| Formula | Symmetry | Case | Method | Remark | Result | measured |
|---|---|---|---|---|---|---|
| Mg3AuAg2 | No. 164 | neutral silver monovacancy (site 1 of 3), simulation box of 36 atoms | GGA-PBEsol | doubtful | density of states within about 0.4 eV of the Fermi energy 0.275 states/eV per atom | - |
| 1T-NbSe2 | No. 164 | zirconium dopant on a niobium site, x_Zr = 25% | GFN1-xTB (tight binding) | doubtful: it relaxed to a cell whose proportions differ from the given one's by over 8% | density of states within about 0.4 eV of the Fermi energy 1.100 states/eV per atom | - |
| MnRh5Se8 | No. 119 | neutral rhodium monovacancy (6-fold site), simulation box of 28 atoms | GGA-PBEsol | - | density of states within about 0.4 eV of the Fermi energy 0.548 states/eV per atom; spin polarization near the Fermi level 6.43 %; total magnetization of the cell 5.874 μB; largest local spin magnetic moment μ_spin 3.259 μB | - |
| PdNi3B2 | No. 42 | - | r²SCAN | - | density of states within about 0.4 eV of the Fermi energy 0.566 states/eV per atom | - |
| LaIr3Pt2 | No. 191 | - | HSE06 | - | density of states within about 0.4 eV of the Fermi energy 0.548 states/eV per atom | - |
| HfSe3 | P21/m | Rh substituting for Se (site 1 of 3), 1 in 24 | rVV10 | - | density of states within about 0.4 eV of the Fermi energy 0.315 states/eV per atom | - |
| δ-Al3Ni2 | - | - | LDA | - | density of states within about 0.4 eV of the Fermi energy 0.289 states/eV per atom | - |
| ScRhPtSn | No. 119 | cobalt dopant on a rhodium site, 1/8 substitution | GGA-PBEsol | - | density of states within about 0.4 eV of the Fermi energy 0.475 states/eV per atom; spin polarization near the Fermi level 5.53 %; total magnetization of the cell 0.945 μB; largest local spin magnetic moment μ_spin 0.872 μB | - |
| Ta3WO6 | R3 | V substituting for Ta (site 3 of 3), 1 in 12 | GGA-PBEsol | doubtful: the cells may differ in a second way, such as a distortion that only some of them made, so their differences needn't come from the stated change | density of states within about 0.4 eV of the Fermi energy 0.496 states/eV per atom | - |
| ordered Hf1.5Zr1.5Co2Si3 | No. 38 | nickel dopant on a cobalt site (site 2 of 2), 1/12 substitution | HSE06 | - | density of states within about 0.4 eV of the Fermi energy 0.468 states/eV per atom | - |
| cubic perovskite BaNbO3 | Pm-3m | - | r2SCAN+D3(BJ)-ATM+SOC | - | density of states within about 0.4 eV of the Fermi energy 0.252 states/eV per atom | - |
| NiAgS4 | P2/c | neutral S-on-Ni antisite, 24-atom cell | r2SCAN+rVV10 | - | density of states within about 0.4 eV of the Fermi energy 0.507 states/eV per atom | - |
| Au4In3Sb | No. 25 | mercury dopant on a gold site (next to 2 Au, 3 In and 4 Sb), x_Hg = 25% | GGA-PBEsol | - | density of states within about 0.4 eV of the Fermi energy 0.360 states/eV per atom | - |
| ordered Sb2AsTe1.5Se0.5 | No. 8 | - | LDA | - | density of states within about 0.4 eV of the Fermi energy 0.232 states/eV per atom | - |
| Mg9AgIn2 | No. 123 | neutral silver-on-indium antisite, simulation box of 48 atoms | mBEEF | - | density of states within about 0.4 eV of the Fermi energy 0.401 states/eV per atom | - |
| BaOsO3 | Pm-3m | - | HSE06 | - | density of states within about 0.4 eV of the Fermi energy 0.158 states/eV per atom; spin polarization near the Fermi level -98.87 %; largest local spin magnetic moment μ_spin 1.152 μB | - |
| purple plague (AuAl2) | No. 225 | - | LDA | - | density of states within about 0.4 eV of the Fermi energy 0.296 states/eV per atom | - |
| Ca3Pd2Ag7 | No. 166 | cobalt dopant on a palladium site, x_Co = 16.7% | N12 | - | density of states within about 0.4 eV of the Fermi energy 0.506 states/eV per atom; spin polarization near the Fermi level -18.56 %; total magnetization of the cell 1.417 μB; largest local spin magnetic moment μ_spin 1.555 μB | - |
| Nb6SnSe8 | No. 147 | - | LDA | doubtful: the average over energy may be far from the value at the Fermi level itself, and can even change the other way | density of states within about 0.4 eV of the Fermi energy 0.394 states/eV per atom | - |
| xifengite (Fe5Si3) | - | - | LDA | - | density of states within about 0.4 eV of the Fermi energy 1.002 states/eV per atom; spin polarization near the Fermi level -32.75 %; largest local spin magnetic moment μ_spin 1.654 μB | ordered moment = 1.55 μB (Mn5Si3 type, for Fe, other of two inequivalent Fe sites) |
| Cu3Au-type Pt3Sn | - | copper dopant on a tin site, x_Cu = 25% | r²SCAN | - | density of states within about 0.4 eV of the Fermi energy 0.661 states/eV per atom | - |
| W2Re3S6Se4 | No. 8 | - | rev-vdW-DF2 | - | density of states within about 0.4 eV of the Fermi energy 0.351 states/eV per atom | - |
| Sc2Pd5Au5 | No. 12 | cadmium dopant on a gold site (next to 4 Au, 6 Pd and 2 Sc), 1/15 substitution | rev-vdW-DF2 | - | density of states within about 0.4 eV of the Fermi energy 0.332 states/eV per atom | - |
| Ti4SiC2As | No. 187 | neutral titanium monovacancy (site 1 of 2), simulation box of 32 atoms | GGA-PBEsol | - | density of states within about 0.4 eV of the Fermi energy 0.435 states/eV per atom | - |